Calculated properties

We ran r2SCAN on the (001) surface of SrMnCuGe2 (I-4m2) (ending in Ge over MnCu) and found that its work function is 4.87 eV. When the AsPSiZn(110) surface (No. 24) (terminated by ZnSiP2 over ZnSiAs2, from the bulk band edges) is calculated with HSE06, the electron affinity is 3.84 eV. We ran r2SCAN on the wurtzstannite CZGS(110) surface (terminated by ZnS over CuS) and found that its surface energy is 0.34 J/m². When a pair of Al_Zn and Zn_Al antisite defects in zinc aluminate spinel (charge: 0) is calculated with r2SCAN, the energy to exchange two nearby atoms is 1.03 eV. When a statistically disordered mixed crystal of Ru0.25Ti0.75O2 (No. 136) is calculated with r2SCAN, the mean nearest neighbour distances (Ru–O) is 1.98 Å and the mean nearest neighbour distances (Ti–O) is 1.96 Å. When the (001) facet of cesium thiocyanate (CsSCN) (No. 62) (terminated by S over Cs, from the bulk band edges) is calculated with HSE06, the ionization potential is 6.13 eV. We ran r2SCAN on the MnN4Sr3(001) surface (No. 1) (terminated by SrN over N) and found that its work function is 1.96 eV. We ran r2SCAN on the (001) facet of distrontium iridium tetroxide (Sr2IrO4) (No. 142) (terminated by O over Sr) and found that its tensile surface stress averaged over directions is 1.8 N/m.